Simulation summary

WC run on YScAl₄ (F4̄3m, cubic) finished: formation energy = -0.52 eV atom⁻¹
SCAN run on TaNiCuAl (F4̄3m, cubic) finished: formation energy = -0.34 eV atom⁻¹
PET-OMat-S+D3(BJ) (machine-learned potential) run on Zn3S2Te (P3m1) finished: formation energy = -0.64 eV atom⁻¹
MACE-MPA-0 (machine-learned potential) run on LiZnAs (lithium zinc arsenide) (R3̄m, rhombohedral) (remark: doubtful: it includes the strain energy of another functional's geometry) finished: formation energy = -0.35 eV atom⁻¹
PET-MAD-S 1.6 (machine-learned potential) run on VSiC₂ (R3m, rhombohedral) finished: formation energy = -0.08 eV atom⁻¹
LDA run on ZrPtPd2 (P4/mmm) finished: formation energy = -0.95 eV atom⁻¹
LDA run on InGaAl₂Sb₄ (P4̄m2, tetragonal) finished: formation energy = -0.15 eV atom⁻¹
HSE06 run on GeSc₂SeTe₃ (R3m, rhombohedral) (remark: doubtful: it includes the strain energy of another functional's geometry) finished: formation energy = -1.10 eV atom⁻¹
TM run on Ti3Ir2NiAl3 (P-62m) finished: formation energy = -0.76 eV atom⁻¹
r2SCAN+SOC run on HfCu2 (P6/mmm) finished: formation energy = -0.14 eV atom⁻¹
LDA run on In₂Ag₂SnSb (P4mm, tetragonal) finished: formation energy = 0.04 eV atom⁻¹
SCAN+rVV10 run on Sn3As2P (C2/m) finished: formation energy = 0.00 eV atom⁻¹